Simulation summary

r²SCAN predicts that dissolved Ag in hexagonal hafnium metal in P6_3/mmc, No. 194 (remark: this method missed its lab check on differences between solutes) has an equilibrium Ea for diffusion via vacancies, from the ground-state site of 3.38 eV. r²SCAN predicts that dissolved Sn in hexagonal osmium in P6_3/mmc, No. 194 (remark: this method missed its lab check on differences between solutes) has an equilibrium Ea for diffusion via vacancies, from the ground-state site of 5.83 eV.